{"compound": "V_O near the SiO2/Al0.25Ga0.75N interface on the polar faces of Al0.25Ga0.75N", "system": "1.1 Å into the amorphous SiO2 from interface 2, the N face, (000-1), of Al0.25Ga0.75N against SiO2, total charge 0, reaction: Si-Si + H2 → Si-H + H-Si", "method": "HSE06", "remark": "one path at one site in one model; not checked against measurements", "ΔE_IS vs. neutral site + H2(g) [eV]": 0.05, "apparent activation energy relative to the separated neutral site and gas-phase H2 [eV]": 2.54, "final-state energy relative to the isolated neutral site and gas-phase H2 [eV]": 0.70}
{"compound": "pristine α-Al2O3(0001)", "system": "Cl atom (bonded to Al of the surface) of reacted SiMe2Cl2 (split into C2H6ClSi (on O) and Cl (on Al)), coverage 0.73 per nm²", "method": "HSE06 ΔSCF on r2SCAN+rVV10 geometries", "remark": "not checked against measurements; other products may be lower", "core-level Cl 2p3/2 binding-energy shift (relative to Cl bonded to Si in gaseous SiMe2Cl2) [eV]": -2.81}
{"compound": "an SnS-type monolayer of PbSnSeTe (Sn and Se above, Pb and Te below)", "system": "relaxed from a polar start", "method": "r²SCAN", "remark": "not checked against measurements", "armchair lattice constant [angstrom]": 4.737, "unit-cell length along the zig-zag direction [angstrom]": 4.405, "thickness t between the top and bottom planes of atoms [angstrom]": 2.90, "polar cation displacement along the armchair direction [angstrom]": 0.358, "in-plane electric polarisation (P_2D) [pC/m]": 252, "electrostatic potential difference (top vacuum minus bottom vacuum) [V]": -0.412}
{"compound": "indium gallium oxide (amorphous, 1 In per 1 Ga)", "system": "O atom (bonded to 1 In and 2 Ga; 3.45 Å from the defect) at an O vacancy holding one H (charge -1; as H on metal; the missing O was bonded to 3 In and 1 Ga; nearest metals Ga at 1.7 Å, In at 2.0 Å, In at 2.4 Å, In at 2.7 Å and In at 2.9 Å)", "method": "r²SCAN", "remark": "not checked against measurements; a learned potential made the glass; the structure isn't a minimum in HSE06; it may ionize in a larger cell; metals trap two of the electrons, and in HSE06 such forms are almost never as stable as charge +1; without the cell's charged background, about 0.2 eV higher per unit of positive charge; with the core hole its sign may differ", "ΔE_B(O 1s, initial state) with respect to the pristine-film O average [eV]": -0.56, "initial-state O 1s core-level shift (CLS) from the same atom's binding energy in the pristine structure [eV]": -0.15}
{"compound": "amorphous phase of In-Ga-Zn-O with 1:1:2 cation stoichiometry", "system": "O atom (bonded to 2 In and 2 Zn; 3.48 Å from the defect) at an O vacancy (charge 0; the missing O was bonded to 1 In, 1 Ga and 2 Zn; nearest metals Ga at 1.6 Å, In at 1.6 Å, Zn at 2.7 Å, Zn at 2.9 Å and Ga at 3.1 Å)", "method": "r²SCAN", "remark": "such values missed their lab check; a learned potential made the glass; the sign means little, as η is near 1", "¹⁷O NMR quadrupolar coupling parameter C_Q [MHz]": 4.01, "η_Q": 0.94}
{"compound": "180° polarization domain wall on the (010) plane of orthorhombic HfO2 (space group No. 29, Pca2_1)", "system": "with the tetragonal pattern kept and the polar layers shifted by half a cell, strained across the polar axis by +1.5% along a and 0% along b", "method": "r2SCAN+rVV10", "average bond length of Hf in the domain interior [angstrom]": 2.151, "mean Hf bond length at the domain wall [angstrom]": 2.189, "mean bond length about Hf atoms at the energy maximum along the wall-migration path [angstrom]": 2.134}
{"compound": "Ru(0001) with 1 ML of H in fcc sites", "system": "surface Ru atom (bonded to 2 H and 9 Ru; level with the adsorbate-free surface's top heavy atom) beside reacted SiH2(NHtBu)2 (turned into C8H23N2Si (with H from the slab, on Ru)), coverage 0.63 per nm²", "method": "RPBE ΔSCF on r2SCAN+rVV10 geometries", "remark": "its lab check passed, but had no case like this; other products may be lower", "BE(Ru 3d5/2) relative to the Fermi edge with single-line experimental calibration [eV]": 279.68, "Ru 3d5/2 chemical shift referenced to the substrate's own Ru 3d5/2 line [eV]": -0.32}
{"compound": "amorphous In-Ga-Zn oxide (In:Ga:Zn = 2:1:2)", "system": "O atom (bonded to 1 In, 1 Ga and 1 Zn; 3.00 Å from the defect) at an O vacancy holding two H (charge +2; as one H on metal and a hydroxyl; the missing O was bonded to 1 In, 1 Ga and 1 Zn; nearest metals Ga at 1.7 Å, In at 2.3 Å, Zn at 2.4 Å, In at 3.3 Å and Zn at 3.4 Å)", "method": "r²SCAN", "remark": "not checked against measurements; a learned potential made the glass; without the cell's charged background, about 0.2 eV higher per unit of positive charge; with the core hole its sign may differ", "ΔE_B(O 1s, initial state) with respect to the pristine-film O average [eV]": -0.50, "initial-state O 1s core-level shift (CLS) from the same atom's binding energy in the pristine structure [eV]": -0.29}
{"compound": "glassy Ta2O5", "system": "one triplet O2 molecule, at one cell's bottleneck, in a ring of 6 Ta and 6 O atoms, centred 1.72 Å from the nearest atom of the undisturbed glass, closest contact O to O 2.51 Å", "method": "PBE0-D3(BJ) on r2SCAN+rVV10 geometries", "remark": "not checked against measurements; a learned potential made the glass; the search can miss sites where the gas takes an electron or reacts", "permeation barrier (highest point on the lowest-barrier path through the glass, relative to the free gas) [eV]": 1.08, "E_a for diffusion (highest transition state on the easiest route through the glass vs. the most stable site) [eV]": 1.14}
{"compound": "the reaction Ni(iPr-amd)2* → Ni(iPr-amd)* + iPr-amd* on Al/Ni-terminated NiAl(110) precovered with 12.2 Al per nm²", "system": "1.64 nm² cell, iPr-amd: N,N'-diisopropylacetamidinate", "method": "rev-vdW-DF2", "remark": "this method missed its lab check on clean surfaces' barriers; the surface itself rearranges; the saddle has no imaginary mode on a rigid slab", "forward activation barrier from the adsorbed reactant [eV]": 0.23}
{"compound": "amorphous phase of In-Ga-Zn-O with 3:1:1 cation stoichiometry", "system": "O atom (bonded to 3 In and 1 Ga at 1.98 to 2.27 Å), defect-free, quenched sample 7", "method": "r2SCAN with semicore states", "remark": "such values missed their lab check; a learned potential made the glass", "¹⁷O NMR quadrupolar coupling parameter C_Q [MHz]": 2.79}
{"compound": "glassy Zn2SiO4", "system": "reaction Zn-O + CH3OH → Zn-OCH3 + H-O of one molecule with one Zn-O bond, at one 1.94 Å bond picked for a low transition state, with the attacked Zn bonded to 4 O, and the leaving O to 1 Si and 2 Zn at angles of 91° and 164° to the bond, with the molecule beside it, before it reacts", "method": "r2SCAN+rVV10", "remark": "a learned potential made the glass; other bonds change too", "QTAIM charge of the attacked Zn center [e]": 1.39, "atoms-in-molecules (AIM) net charge of the leaving oxygen [e]": -1.49, "net Bader charge on the reacting molecule's O [e]": -1.20, "net atomic charge of the transferred H from Bader analysis [e]": 0.66}
{"compound": "gaseous Ni(CO)3(PF3)", "system": "name: tricarbonyl(trifluorophosphine)nickel", "method": "G0W0@ωB97X-D3(BJ)//ωB97X-D3(BJ)", "remark": "not checked against measurements", "binding energy of occupied level 13, counted from the highest, with levels of like energy grouped [eV]": 22.6, "binding energy of occupied level 14, counted from the highest, with levels of like energy grouped [eV]": 35.4, "binding energy of occupied level 15, counted from the highest, with levels of like energy grouped [eV]": 38.3, "binding energy of occupied level 16, counted from the highest, with levels of like energy grouped [eV]": 39.7}
{"compound": "diamond-cubic Ge", "space_group": "Fd-3m", "system": "Pd on Ge's site, net spin 1 μB at charge +1 and 0 μB at charge 0", "method": "r²SCAN", "remark": "the spin is unsure; one charge would lose its carrier to a band; such energies were too low in their lab check", "vertical luminescence energy for conduction-band electron capture, initial defect charge +1 [eV]": 0.44}
{"compound": "reaction Ti(N(CH3)2)2Cl2* → Ti(N(CH3)2)Cl2* + N(CH3)2* on Si-terminated C54-TiSi2(111) precovered with 8.8 Si per nm²", "system": "1.36 nm² cell", "method": "RPBE//rev-vdW-DF2", "remark": "DFT didn't follow the whole path; it binds differently on the clean surface", "ΔΔE_TS (covered − clean, each vs. gas phase) [eV]": 0.79}
{"compound": "HfF4(100)", "system": "ligand transfer F* + WCl6 → Cl* + WFCl5, which hands Cl to a top Hf atom (originally bonded to 6 F), 1.52 nm² cell", "method": "r2SCAN+rVV10", "remark": "this method missed its lab check on barriers; a more strongly bound state lies off this path", "E_a,overall (largest rise from any state to a later one, incl. desorption) [eV]": 0.88}
{"compound": "P GB diffusion in fcc Ir (along the Σ7 (321)[-111] symmetric tilt GB)", "method": "r²SCAN", "remark": "this method missed its lab check", "E_m(P_Ir–V_Ir) along [-111] [eV]": 1.30, "E_m(P_Ir–V_Ir) along [1-45] [eV]": 1.49, "migration activation energy E_m of interstitial(cy) P parallel to [-111] [eV]": 1.63, "migration activation energy E_m of interstitial(cy) P parallel to [1-45] [eV]": 2.48}
{"compound": "hafnon (HfSiO4)", "system": "antisite silicon on the hafnium sublattice adjacent to an oxygen-site vacancy, in its lowest form at each charge", "method": "HSE06", "remark": "not checked against measurements", "ΔE_f (q = 0) at a hydrostatic volume change ΔV/V_0 = -1.5% [meV]": -198, "ΔE_f (q = 0) at a hydrostatic volume change ΔV/V_0 = +1.5% [meV]": 163, "change in defect formation energy at -2% biaxial strain in the (001) plane for charge state 0 [meV]": -682, "change in defect formation energy at +2% biaxial strain in the (001) plane for charge state 0 [meV]": 459, "formation enthalpy change of the defect in charge state 0 with uniaxial loading along [100] to -1% strain, preferred orientation [meV]": -227, "formation enthalpy change of the defect in charge state 0 with uniaxial loading along [100] to +1% strain, preferred orientation [meV]": 38}
{"compound": "indium gallium oxide (amorphous, 2 In per 1 Ga)", "system": "O atom (bonded to 3 In and 1 Ga; 2.57 Å from the defect) at an O vacancy (charge +2; the missing O was bonded to 2 In and 2 Ga; nearest metals In at 2.1 Å, Ga at 2.2 Å, In at 2.2 Å, Ga at 2.5 Å and Ga at 3.7 Å)", "method": "HSE06 on r2SCAN geometries", "remark": "such values missed their lab check; a learned potential made the glass", "¹⁷O NMR quadrupolar coupling parameter C_Q [MHz]": 2.92}
{"compound": "m-ZrO2", "system": "interstitial carbon atom, net spin 0 μB at charge +4 and 1 μB at charge +3, in a metastable form at charge +4", "method": "HISS", "remark": "one charge is never the lowest (negative U); this method missed its lab check", "ε(4+/3+) − E_v [eV]": 3.30, "E_c − ε(4+/3+) [eV]": 2.84}
{"compound": "cluster of 2 Sb atoms on a 4H-SiC(0001) surface whose top-layer Si atoms are each terminated by a single H", "system": "unreacted with the surface", "method": "GGA-PBEsol", "remark": "the same calculation in r2SCAN+rVV10 missed its lab check", "flat-lying to heaped or upright conversion energy [eV]": 0.00}
{"compound": "gaseous Ru(NH3)", "system": "name: ammineruthenium", "method": "binary-encounter-Bethe (BEB) theory on G0W0 levels//ωB97X-D3(BJ)", "remark": "not checked against measurements; a ground state's spin is unsure", "total ionization cross section at an incident electron energy of 8 eV [Å²]": 1.65, "total ionization cross section at an incident electron energy of 10 eV [Å²]": 3.04, "total ionization cross section at an incident electron energy of 12 eV [Å²]": 4.41, "total ionization cross section at an incident electron energy of 15 eV [Å²]": 6.10, "total ionization cross section at an incident electron energy of 20 eV [Å²]": 8.19, "total ionization cross section at an incident electron energy of 30 eV [Å²]": 10.6}
{"compound": "W/o-Hf0.5Zr0.5O2/W stack in short circuit ((001)-oriented Pca2_1 film, (110)-oriented metal)", "system": "8 cation planes thick, ordered alloy, bcc W strained to fit the film, single domain, polarization counted from cubic fluorite, with Ga in place of all the outermost cations and 1/2 O removed for each outermost cation at its top interface, at the top electrode", "method": "LDA on r2SCAN+rVV10 geometries", "remark": "the same calculation in r2SCAN+rVV10 missed its lab check; an interface reacted; includes any change in the interface's bonding", "n-type SBH difference between polarization states (away from minus toward the electrode) [eV]": 0.92}
{"compound": "glassy MgSiO3", "system": "reaction Si-O + H2 → Si-H + H-O of one molecule with one Si-O bond, lowest found in a search over such bonds", "method": "r2SCAN+rVV10", "remark": "barely checked against measurements; a learned potential made the glass; probably about 0.2 eV too low, to judge by coupled cluster on molecules; the search is unsure in glasses with a metal", "energy of the activated complex relative to the free gas and the bare glass [eV]": 1.60}
{"compound": "the reaction Si2H6* → SiH3SiH2* + H* on Si-terminated TiSi(210) (axes b < c < a)", "method": "harmonic transition-state theory on rev-vdW-DF2", "remark": "this method missed its lab check on barriers; the barrier may be far too high, as the path may not begin at the reactant's lowest pose; no saddle, as the path falls straight to the products", "common logarithm of the rate constant of the back reaction in s⁻¹ per site, at 300 °C and unit coverages": 7.9}
{"compound": "α-quartz SiO2(0001) (bare, siloxane-bridged surface, no silanols)", "system": "etch step (*O)4Si + HCl(g) → (*O)3SiCl + *OH (HCl breaking the Si-O back bond), 1.44 nm² cell", "method": "rev-vdW-DF2//r2SCAN+rVV10", "remark": "not checked against measurements", "initial-state adsorption energy E_ad (negative for binding) [eV]": -0.20, "reaction energy from separated reactants to product [eV]": -0.55}
{"compound": "beta-Ga2O3", "space_group": "C2/m", "system": "substitutional iron impurity at the gallium site adjacent to an interstitial lithium atom, in its lowest form at each charge", "method": "r²SCAN", "remark": "the supercell may bias an open shell's anisotropy; not checked against measurements", "P_min (q = 0), lowest principal value of the elastic dipole tensor P_ij (P > 0 for expansion) [eV]": 4.9, "second-largest principal component of the elastic dipole tensor for charge state 0 (positive if the defect expands the lattice) [eV]": 10.4, "P_1 in the 0 charge state (elastic dipole principal values ordered P_1 ≥ P_2 ≥ P_3, positive for dilatation of the crystal) [eV]": 15.1}
{"compound": "gallium zinc oxide (amorphous, 5 Ga per 1 Zn)", "system": "O atom (bonded to 3 Ga; 3.54 Å from the defect) at an O vacancy with one H 2.1 Å away (charge -1; as H on metal; the missing O was bonded to 3 Ga; the metals nearest to the vacant site are Ga at 1.5 Å, Ga at 1.6 Å, Ga at 2.1 Å, Ga at 3.2 Å and Zn at 3.3 Å)", "method": "LAK on r2SCAN geometries", "remark": "such values missed their lab check; a learned potential made the glass; metals trap two of the electrons", "¹⁷O NMR quadrupolar coupling parameter C_Q [MHz]": 5.18}
{"compound": "Σ5 (310)[001] symmetric tilt boundary in fcc Cu containing interstitial C", "system": "one C atom per 0.20 nm² of boundary, pulled along its normal at 0 K with the lateral lattice held, 40-site bicrystal 3.6 Å across at its narrowest with boundaries 12 Å apart, strain counted from the clean bicrystal's length, tension positive", "method": "GGA-PBEsol", "axial stress at an applied strain of 0% [GPa]": -2.6, "axial stress at an applied strain of 3% [GPa]": 3.0, "axial stress at an applied strain of 6% [GPa]": 7.9, "axial stress at an applied strain of 9% [GPa]": 11.5, "axial stress at an applied strain of 12% [GPa]": 14.2, "axial stress at an applied strain of 15% [GPa]": 16.5}
{"compound": "BN", "space_group": "F-43m", "system": "Mn on B's site, charge +1, spin 1/2, about D2d symmetry, nucleus: Mn with 4 N at 1.75 Å, part of the defect and with the most spin", "method": "r2SCAN on HSE06 geometries", "remark": "transition-metal guests' couplings missed their lab check; the orbital term is left out, and may be large", "isotropic ⁵⁵Mn HFC a_iso [MHz]": -32.9, "uniaxial hyperfine parameter b of manganese-55 (defined by A∥ = a + 2b) [MHz]": 133}
{"compound": "β-Si3N4(0001) surface with 6.0 OH and 6.0 NH groups per nm²", "system": "C atom (in C2H5Zn; bonded to 2 H, C and Zn) of the adsorbed product of the step O-H* + ZnEt2 → O-ZnEt* + C2H6, coverage 0.67 per nm²", "method": "r2SCAN on r2SCAN+rVV10 geometries", "remark": "the surface is metastable, as it has a lower form; the product may have lower forms", "net Bader charge of the carbon atom in the ground state [e]": -0.27, "atoms-in-molecules (AIM) charge on C with the core vacancy present and its charge counted [e]": -1.13, "adsorbate's uptake of Bader electrons in response to core ionisation (overstates the charge transfer)": 0.16}
{"compound": "amorphous In-Ga-Zn oxide (In:Ga:Zn = 1:2:1)", "system": "O atom (of a hydroxyl; neighbours Ga at 1.93 Å (which has 5 O), Ga at 1.94 Å (4 O); H at 0.970 Å; 0.97 Å from the defect) at interstitial H (charge +1; as a hydroxyl; nearest metals Ga at 2.5 Å, Ga at 2.5 Å, Zn at 2.9 Å, In at 3.0 Å and In at 3.9 Å)", "method": "r²SCAN", "remark": "such values missed their lab check; a learned potential made the glass", "¹⁷O NMR quadrupolar coupling parameter C_Q [MHz]": 7.66, "η_Q": 0.78}